Calculated properties

Compound & Space group & Case & Theory & Remark & Result \\
\hline
AgBiPCl & - & sheet & MACE-MPA-0 (machine-learned potential) & - & lowest optical phonon at the zone centre (negative if imaginary) -39.62 cm⁻¹ \\
hexagonal Sr6GaN5 & P6_3/mcm, no. 193 & +3% biaxial strain in the (0001) plane, other dimensions held & PBEsol & - & mean electron mass 0.28 electron masses \\
monoclinic ZrSnS4 & P2/m, no. 10 & - & PET-MAD-S 1.6+D3(BJ) (machine-learned potential) & - & volume 23.0 Å³ per atom \\
w-AlN & - & +0.5% biaxial strain in the (10-10) plane & revPBE+D3(BJ) & - & mean electron mass 0.32 electron masses \\
tetragonal PbTiO2S & P4/mmm, no. 123 & - & r2SCAN & - & volume 15.4 Å³ per atom \\
MgZnO2 & P4/mmm & - & PET-OMAD-S+D3(BJ) (machine-learned potential) & - & volume 9.3 Å³ per atom \\
Pb6C5Ge & P3m1 & - & r²SCAN+rVV10 & - & density of states within about 0.4 eV of the Fermi level 0.205 states/eV per atom \\
ScTaO4 & Cmc21 & - & PW91 & doubtful & hole mass (harmonic mean over directions) 1.436 m_e \\
trigonal Sn2Ge3Si3 & P3m1, no. 156 & - & PBEsol & - & lowest optical phonon at the zone centre (negative if imaginary) 41.28 cm⁻¹ \\
orthorhombic YScInN3 & Cmcm, no. 63 & - & RPBE & doubtful: it includes the strain energy of another functional's geometry & energy of formation -0.89 eV per atom \\
Mo7W & Im-3m & -2% uniaxial strain along [001] & MACE-MPA-0 (machine-learned potential) & - & energy relative to the unstrained cell 8.236 meV/atom; uniaxial stress, positive in tension -8.330 GPa \\
hexagonal Ti12In2TlSn & P-6m2, no. 187 & - & PBEsol & - & lowest optical phonon at the zone centre (negative if imaginary) 75.33 cm⁻¹ \\